Simulation summary

## CdZrPbO₅ (P-1)
r2SCAN results
remark: without LO-TO splitting
highest zone-center phonon: 696 cm⁻¹

## β-wolfram, +1% uniaxial strain along [110]
LDA results
computed band gap: 0.00 eV
expt.: unstrained W (β, Pm-3n): band gap 0 eV (a metal, no gap)

## TiHf2NbC4 (Pmm2)
PBEsol results
phonon-limited resistivity at 300 K: 17.7 μΩ cm

## CsKNa₂S₂ (P4mm)
PBEsol results
long-wavelength refractive index (mean over directions): 1.954
birefringence (extraordinary less ordinary index): 0.007

## TaO (tantalum(II) oxide) (R-3m)
r2SCAN results
remark: without LO-TO splitting
highest zone-center phonon: 350 cm⁻¹

## Cu₂InBS₄ (I-4)
PET-OMat-S (machine-learned potential) results
energy of mixing from CuInS2 and CuBS2 in the I-42d structure: 27.94 meV/atom

## MnNiO₂ (Cmmm)
PBEsol results
formation energy: -0.93 eV per atom

## Na3Bi2SbTe6 (C2/m)
PET-MAD-S 1.6 (machine-learned potential) results
bulk modulus: 29 GPa

## Sc2Co3Ga (R-3m), +1% uniaxial strain along [1-100]
PBEsol results
volume: 13.7 Å³ per atom

## V₂Ru₂CoPt₃ (Fmmm)
HSE06 results
computed band gap: 0.00 eV

## Hf₃Ga₅ (Pmmm)
HSE12 results
computed band gap: 0.00 eV

## In₃Sn (Pmmn)
PET-OMAD-S (machine-learned potential) results
remark: doubtful: it relaxed to a cell whose proportions differ from the given one's by over 8%
lowest optical phonon at the zone centre (negative if imaginary): 25.40 cm⁻¹

## CaAg₄P₂ (Cmmm), -1.6% biaxial strain in the (001) plane
HSE06 results
remark: without LO-TO splitting
highest zone-center phonon: 435 cm⁻¹

## CaLa₂Ir (R3m)
PBEsol results
remark: without LO-TO splitting
highest zone-center phonon: 138 cm⁻¹

## Na₂LaBiTeS₃ (Pm)
OFR2 results
remark: doubtful
electron effective mass: 0.33 electron masses

## Sn₂Pb₂S₂TeSe (Pm)
LDA results
electron effective mass: 0.23 electron masses